RPBE gives diffusion of the interstitial O along the coincidence interface of Al3Sc(111) with Ru(0001) (3:13 interface supercell, azimuthal rotation 16.1°, misfit strain of 2.7% and 2.7% taken up by Ru) (remark: the same calculation in r2SCAN missed its lab check; an idealized interface) a segregation energy from the same defect in bulk Al3Sc (negative if bound) of -0.47 eV. r²SCAN predicts that diffusion of the pair of substitutional Ru and a vacancy on Al sites along the Σ3 (112)[1-10] symmetric tilt grain boundary in L12 Al3Sc (remark: not checked against measurements) has a segregation energy from the same defect in bulk Al3Sc (negative if bound) of -0.63 eV. RPBE gives diffusion of the interstitial O along the coincidence interface of Al3Sc(111) with N-terminated TiN(111) (matched at 1:4 surface cells, rotated by 0°, TiN strained by -3.4% and -3.4%) (remark: the same calculation in r2SCAN missed its lab check; an idealized interface) a segregation energy from the same defect in bulk Al3Sc (negative if bound) of -0.88 eV.